At the DFT-r2SCAN level, Ca$_3$Pd$_2$Zn$_2$P$_4$ (P$\bar{3}$m1) shows a d$_{NN}$(Pd–P) of 2.34 Å, a d$_{NN}$(Zn–P) of 2.44 Å, a d$_{NN}$(Ca–P) of 2.95 Å and a d$_{NN}$(Ca–Pd) of 3.13 Å.
At the DFT-r2SCAN level, Rb$_2$MgCdF$_6$ (Fm$\bar{3}$m) shows a d$_{NN}$(Mg–F) of 2.00 Å, a d$_{NN}$(Cd–F) of 2.23 Å and a d$_{NN}$(Rb–F) of 2.99 Å.